* HfO2(001) (monoclinic, hydroxylated, bridging OH at 7.6 nm⁻²), Hf atom (in C4H13HfN2O; bonded to 2 N and O, and to 3 O of the surface) of the adsorbed product of the step O-Hf(NMe2)3* + H2O → O-Hf(NMe2)2(OH)* + HNMe2 (earlier: Hf(NMe2)4 binds at O-H and loses NMe2 as HNMe2), coverage = 0.95/nm2: PBEsol ΔSCF on r²SCAN+rVV10 geometries (remark: its lab check passed, but had no case like this; its calibration, in a metal, may not carry over; the product may have lower forms; less sure for a transition metal in a compound) Hf 4f7/2 core-level binding energy (CLBE, from the surface's pre-adsorption vacuum level, aligned to one measured peak) 20.42 eV